DFT results

Crystal, Symmetry, Method, Remark, Result
tetragonal BaPdSiGe2, "I4mm, #107", r2SCAN meta-GGA, -, bulk resistivity at room temperature 21.3 micro-ohm cm
hexagonal Fe3InSn2, "P6/mmm, #191", r2SCAN meta-GGA, not the ground state; doubtful, atomic volume 18.1 Å³ per atom